Simulation summary

We ran r²SCAN on a (101̄0)-oriented WRe₃C₂ surface [P3m1, #156] and found that its surface energy is 3.5 J m-2.